r²SCAN gives CsFeTaTe4 (I-4, tetragonal) a largest atomic magnetic moment of 3.30 Bohr magnetons, a saturation magnetization of 0.00 T and a FM stabilisation energy against the most favourable competing order of -13 meV per magnetic atom.